HfB2 in P6/mmm, Na migration by the interstitial mechanism
functional: DFT (r2SCAN)
remark: not checked against measurements; may not be converged with the cell's size
highest saddle-point energy along the Na diffusion path relative to bulk Na: 13.36 eV